DFT results

compound; case; method; remark; shift of the vacuum level from the unmodified surface, relative to the potential deep in the slab [eV]
HF-modified GaN(0001) (7.6 HF adsorbed per nm², top Ga initially 75% NH2-capped and 25% NH3-capped); 1.05 nm² supercell; r2SCAN+rVV10; the polar slab has an unscreened field; 0.60
pristine 4H-SiC(11-20) slab after HF adsorption at 11.2 per nm²; 1.07 nm² supercell; r2SCAN+rVV10; "a rebuilt layer, which a real surface needn't reach; this method missed its lab check on level shifts"; 0.84